PBEsol + Landauer transport gives Ni at the (11-24)[1-100] symmetric tilt grain boundary in hcp Ru (substituting for Ru, 3.1 solute atoms per nm²) (remark: the same calculation in r2SCAN missed its lab check on pure metals' clean boundaries; may not be converged) an additional specific resistance due to the solute of 0.017 fΩ m², a Sharvin-corrected specific resistance of 0.758 fΩ m², a mean electron reflection probability of 57.0 % and a Landauer conductance per unit area of 0.7523 ×10¹⁵ S/m².

r²SCAN + Landauer transport gives interstitial C at the asymmetric 35.4° grain boundary (1 -4 1)/(-11 -4 5) (Σ27) in bcc W (site ranked 55 of 77 from the most stable by a learned potential, 0.78 solute atoms per nm²) (remark: this method missed its lab check on pure metals' clean boundaries; may depend on the cell's size) an additional specific resistance due to the solute of 0.057 fΩ m², a Sharvin-corrected specific resistance of 1.51 fΩ m², a mean electron reflectivity seen from the (1 -4 1) grain of 56.9 %, a mean electron reflectivity seen from the (-11 -4 5) grain of 55.9 % and a Landauer conductance per unit area of 0.3735 ×10¹⁵ S/m².

LAK + Landauer transport gives Zn substituting for Ni at the Σ9 (221)[1-10] symmetric tilt grain boundary in CsCl-type NiAl (1.35 solute atoms per nm²) (remark: the same calculation in r2SCAN missed its lab check on pure metals' clean boundaries; a lower structure may exist; may not be converged) an additional specific resistance due to the solute of -0.070 fΩ m², a Sharvin-corrected specific resistance of 1.11 fΩ m², a mean electron reflection probability of 54.0 % and a Landauer conductance per unit area of 0.4872 ×10¹⁵ S/m².

LAK + Landauer transport gives Ta at the [1-10]-tilt Σ11 (332) symmetric grain boundary in fcc Cu (substituted for Cu, areal solute concentration 3.34 atoms/nm²) (remark: the same calculation in r2SCAN missed its lab check on pure metals' clean boundaries; may not be converged) an additional specific resistance due to the solute of 0.293 fΩ m², a Sharvin-corrected specific resistance of 0.479 fΩ m², a mean electron reflection probability of 35.0 % and a Landauer conductance per unit area of 0.7293 ×10¹⁵ S/m².

PBEsol + Landauer transport gives the fcc Ir Σ5(001) twist GB with Cl solute (substituted for Ir, areal solute concentration 1.35 atoms/nm²) (remark: the same calculation in r2SCAN missed its lab check on pure metals' clean boundaries; may not be converged) an additional specific resistance due to the solute of 0.057 fΩ m², a Sharvin-corrected specific resistance of 0.658 fΩ m², a mean electron reflection probability of 57.3 % and a Landauer conductance per unit area of 0.8711 ×10¹⁵ S/m².

LAK + Landauer transport gives Cl at the Σ3 (111)[1-10] symmetric tilt grain boundary (coherent twin) in fcc Rh (substituting for Rh, 5.33 solute atoms per nm²) (remark: the same calculation in r2SCAN missed its lab check on pure metals' clean boundaries; may not be converged) an additional specific resistance due to the solute of 0.3 fΩ m², a Sharvin-corrected specific resistance of 0.367 fΩ m², a mean electron reflection probability of 45.0 % and a Landauer conductance per unit area of 1.227 ×10¹⁵ S/m².

r²SCAN + Landauer transport predicts that Mo substituting for Al at the Σ5 (310)[001] symmetric tilt grain boundary in θ-CuAl2 (number of solute atoms per unit GB area = 1.1 nm⁻²) (remark: this method missed its lab check on pure metals' clean boundaries; may include another fault beside the boundary; may not be converged) has an additional specific resistance due to the solute of 0.289 fΩ m², a Sharvin-corrected specific resistance of 0.791 fΩ m², a mean electron reflection probability of 42.3 % and a Landauer conductance per unit area of 0.5344 ×10¹⁵ S/m².

PBEsol + Landauer transport gives Ta on the Ru site at the Σ3 (111)[1-10] symmetric tilt grain boundary of CsCl-type RuAl (number of solute atoms per unit GB area = 6.49 nm⁻²) (remark: the same calculation in r2SCAN missed its lab check on pure metals' clean boundaries; may not be converged) an additional specific resistance due to the solute of 1.74 fΩ m², a Sharvin-corrected specific resistance of 3.23 fΩ m², a mean electron reflection probability of 81.7 % and a Landauer conductance per unit area of 0.2528 ×10¹⁵ S/m².

LAK + Landauer transport predicts that the fcc Al Σ5(001) twist GB with O solute (interstitial solute, areal density 2.51 nm⁻²) (remark: the same calculation in r2SCAN missed its lab check on pure metals' clean boundaries; the solute changed the boundary's structure; may not be converged) has an additional specific resistance due to the solute of 0.087 fΩ m², a Sharvin-corrected specific resistance of 0.390 fΩ m², a mean electron reflection probability of 35.9 % and a Landauer conductance per unit area of 0.9210 ×10¹⁵ S/m².

PBEsol + Landauer transport gives the [1-10]-axis Σ11 (113) symmetric tilt CSL boundary with phosphorus solute atoms in body-centred cubic molybdenum (substituted for Mo, areal solute concentration 3.04 atoms/nm²) (remark: the same calculation in r2SCAN missed its lab check on pure metals' clean boundaries; may not be converged) an additional specific resistance due to the solute of 0.233 fΩ m², a Sharvin-corrected specific resistance of 1.05 fΩ m², a mean electron reflection probability of 56.9 % and a Landauer conductance per unit area of 0.5422 ×10¹⁵ S/m².

r²SCAN + Landauer transport predicts that Zn substituting for Ti at the (131) twin boundary in C54 TiSi2 (1.37 solute atoms per nm², with a the shortest axis and c the longest) (remark: this method missed its lab check on pure metals' clean boundaries; may not be converged) has an additional specific resistance due to the solute of 0.14 fΩ m², a Sharvin-corrected specific resistance of 2.08 fΩ m², a mean electron reflection probability of 56.4 % and a Landauer conductance per unit area of 0.2716 ×10¹⁵ S/m².

r²SCAN + Landauer transport predicts that (011)-twinned MnP-type NiSi with Si replaced by Co at the twin boundary (number of solute atoms per unit GB area = 3.01 nm⁻²) (remark: this method missed its lab check on pure metals' clean boundaries; the solute hardly binds there; the solute's site lies off the boundary plane; what a magnetic solute adds depends strongly on the functional; may not be converged) has an additional specific resistance due to the solute of 0.97 fΩ m², a Sharvin-corrected specific resistance of 2.81 fΩ m², a mean electron reflection probability of 61.3 % and a Landauer conductance per unit area of 0.2179 ×10¹⁵ S/m².

r²SCAN + Landauer transport gives substitutional Ti on the Sc sublattice at the Σ11 (113)[1-10] symmetric tilt boundary in L12 Al3Sc (number of solute atoms per unit GB area = 1.81 nm⁻²) (remark: this method missed its lab check on pure metals' clean boundaries; may not be converged) an additional specific resistance due to the solute of -0.060 fΩ m², a Sharvin-corrected specific resistance of 1.68 fΩ m², a mean electron reflection probability of 49.0 % and a Landauer conductance per unit area of 0.2919 ×10¹⁵ S/m².